First-principles data

formula & case & method & remark & result \\
\hline
aluminum nitride & C_N-Sc_Al pair, charge state +3 & DFT-r2SCAN & - & Bader effective charge of an individual Al atom at a distance of 2.3 Å from the defect center 2.37 e; Bader effective charge of an individual N atom at a distance of 2.4 Å from the defect center -1.85 e; Bader effective charge of an individual Al atom at a distance of 2.5 Å from the defect center 2.38 e; Bader effective charge of an individual Al atom at a distance of 2.7 Å from the defect center 2.33 e; Bader effective charge of an individual N atom at a distance of 2.7 Å from the defect center -2.20 e; partial charge q from Bader analysis of one N atom 2.9 Å away from the defect center, the lower in signed value of 2 types there -2.39 e \\
a-Al2O3 with Mo(110) top and bottom electrodes & Al atom (bonded to 5 O at 1.80 to 1.99 Å; 5.0 Å into the amorphous Al2O3 from the electrode's outer plane) in a stack & DFT-r2SCAN & one small model of the interface; the stack has a lower, rebuilt form & q_Bader(Al) in the ground state 2.58 e; screening charge (electrons gained) on the core-hole atom in bands within roughly 1 eV of EF 0.05 \\